Calculated properties

Q: What does vdW-DF3-opt1 give for Ta₂GaC (space group R3m, #160) (remark: doubtful: it includes the strain energy of another functional's geometry)?
A: The formation energy is -0.57 eV per atom.

Q: What does r²SCAN+D3(BJ) give for ZrSnS₂TeSe (space group Pm, #6) (2 + 2 superlattice)?
A: The mean atomic volume is 26.2 Å³ per atom.

Task: estimate the SOGGA result for Ti2Co3Ir3 (space group R-3m) (2 + 2 superlattice).
Answer: formation energy -0.45 eV per atom

Q: What does HISS give for LaCuHgAu (space group C2/m, #12) (2 + 2 superlattice)?
A: The mean atomic volume is 22.9 Å³ per atom.